Computed values

the reaction Ru(acac)2(CO)2* + O* → Ru(acac)2(CO)* + CO2* on Ru(10-15), acac: acetylacetonate by optB88-vdW//rev-vdW-DF2 (remark: the same calculation in rev-vdW-DF2 missed its lab check; a lower path, on which other bonds change too, may exist; the barrier may be far too high, as the path may not begin at the reactant's lowest pose; only an estimate, as no saddle converged) -> activation energy relative to the separately adsorbed reactants 1.74 eV
reaction NiCl2* + SiH3* → NiCl* + SiH3Cl* on Ni/Si-terminated NiSi(010) (axes b < a < c) by optB88-vdW//rev-vdW-DF2 (remark: the same calculation in rev-vdW-DF2 missed its lab check; a pose with a barely broken bond is lower) -> activation energy relative to the separately adsorbed reactants 0.42 eV